Compound; Symmetry; System; Theory; Remark; Result
InAl3N4; Pm, No. 6; -; DFT (LDA); -; volume 11.3 Å3/atom
Sr4CdHgAs4; Cm, No. 8; +1% biaxial strain in (001), no Poisson relaxation; DFT-r2SCAN; -; "energy difference ΔE with respect to the unstrained lattice 2.049 meV/atom; avg. in-plane stress (+ = tension) 1.108 GPa"
Ga3GeSe2; Immm, No. 71; -; optB86b-vdW; -; density of states N(E) averaged over approximately EF ± 0.2 eV 0.228 states/eV per atom
HfRh2Pd; P4/mmm; -; WC; -; volume 15.1 Å3/atom
GaAlN2; Pmn21, No. 31; ε_biax = -1.5% in the (001) plane; HSE06+BSE; -; index of refraction at 589 nm (excitons included) 2.286
CsICl2; P63/mmc; -; DFT-HSE06; -; calculated band gap 3.60 eV
Zn2Sn2As3Sb; C2, No. 5; -2.4% biaxial strain in (001), no Poisson relaxation; DFT-r2SCAN; -; lowest Γ-point phonon frequency excluding acoustic modes (imaginary reported as negative) 54.68 cm^-1
NiSiO3; R3c, No. 161; -; DFT-r2SCAN; doubtful; electron band mass 5.02 mₑ
NbZr2C; Cmcm; +3% biaxial strain in the (010) plane, other dimensions held; optB88-vdW; -; density of states N(E) averaged over approximately EF ± 0.2 eV 0.968 states/eV per atom
CuAl3As2Te2; P-4m2, No. 115; -; r2SCAN+D3(BJ)-ATM; -; heat of formation -0.49 eV atom⁻¹
AgHSe; Aem2, No. 39; -; rVV10; -; calculated min. direct gap 1.560 eV
CsCd4As3; P4/mmm, No. 123; -; PET-OMAD-S (machine-learned potential); -; bulk modulus K 29 GPa
Sc3As2S; P-3m1, No. 164; -; DFT-r2SCAN; without LO-TO splitting; top zone-centre optical mode 295 cm^-1
Zr2CuAl; Pmmm, No. 47; -; DFT-r2SCAN; -; heat of formation -0.27 eV atom⁻¹
BaPtWO6; P312, No. 149; -; DD-r2SCANH; -; calculated min. direct gap 3.977 eV
Hf2Mo2C3; I4/mmm, No. 139; -; DFT-PBEsol; -; "lowest Γ-point phonon frequency excluding acoustic modes (imaginary reported as negative) 140.5 cm^-1; 300 K lattice-scattering resistivity in the basal plane 41.42 μΩ cm; c-axis ρe-ph at 300 K 21.02 μΩ cm; electron-phonon interaction constant lambda 0.632; average distance an electron travels between collisions at 300 K 4.167 nm"
ScSnTe; P4/nmm, No. 129; -; DFT-r2SCAN; -; density of states N(E) averaged over approximately EF ± 0.2 eV 0.453 states/eV per atom
Cu2HgSnS2TeSe; Cm; -; DFT-PBEsol; -; volume 23.6 Å3/atom
CsRhSe2; P-3m1, No. 164; -; DFT-r2SCAN; -; calculated band gap 1.11 eV
Hg2SSe; I-42d, No. 122; -; Stillinger-Weber (force field); -; "shear modulus (VRH average) 21.31 GPa; VRH Young's modulus 57.10 GPa; elastic stiffness c11 80.66 GPa; elastic stiffness c12 48.63 GPa; elastic stiffness c13 48.76 GPa; elastic stiffness c33 80.75 GPa"
MgAgZn2; P4/mmm, No. 123; -; vdW-DF-cx; -; "density of states N(E) averaged over approximately EF ± 0.2 eV 0.296 states/eV per atom; mean magnitude of the group velocity on the Fermi surface 11.73 10⁵ m/s"
TiTaW2; Pmmm, No. 47; -; DFT-r2SCAN; -; "density of states N(E) averaged over approximately EF ± 0.2 eV 1.180 states/eV per atom; mean magnitude of the group velocity on the Fermi surface 4.627 10⁵ m/s; direction-averaged Drude plasma frequency 7.362 eV; direction-averaged ρλ 5.224 10⁻¹⁶ Ω m²"
Ti3MoWAl; I4/mmm; -; DFT-PBEsol; without LO-TO splitting; top zone-centre optical mode 337 cm^-1
In2PbBr6; R3, No. 146; -; rVV10; -; lowest Γ-point phonon frequency excluding acoustic modes (imaginary reported as negative) 29.29 cm^-1